Computed values

Crystal; Space group; System; Functional; Result
Fe₂Co₅Ni; I4/mmm; ε = -3% along [001], all other strain components zero; DFT-PBEsol; "density of states within about 0.2 eV of the Fermi energy 1.073 states/eV per atom; electron spin polarization in an energy window around EF -44.02 %; maximum atom-resolved spin moment 2.456 μ_B; magnetocrystalline anisotropy K per atom (K > 0 for an easy axis) -0.015 meV/atom; E_MCA/V (easy axis positive) -0.236 MJ/m³; orbital moment m_orb of the most strongly magnetic element 0.044 μ_B"
Pb₂GeTe₄; P2₁/m; -; DFT-r2SCAN; V/N 35 Å3/atom